Computed values

1. LiNbO3-type magnesium metastannate, oxygen self-interstitial: r2SCAN with HSE06 band edges full width at half maximum of the emission band at room temperature for electron capture at charge +1 0.80 eV
2. GeS2 in I-42d, Cl on S's site: r2SCAN with HSE06 band edges E(+1/0) - E_VBM 2.10 eV, E_CBM - E(+1/0) 1.60 eV, E(0/-1) - E_VBM 2.18 eV, E_CBM - E(0/-1) 1.52 eV
3. anatase (titanium dioxide), vacancy–yttrium complex (V_{O}–Y_{Ti}): DFT-r2SCAN (remark: Y_Ti–v_O(+1) is lower with its parts further apart) E_b for (Y_{Ti}-V_{O})⁺¹ formed from Y_{Ti}⁻¹ + V_{O}⁺² (positive = bound) 0.25 eV
4. SrV₀.₂₅Nb₀.₇₅O₃ in Pm-3m, randomly substituted solid solution: r2SCAN+U average V–O bond length 2.05 Å, average Nb–O bond length 2.01 Å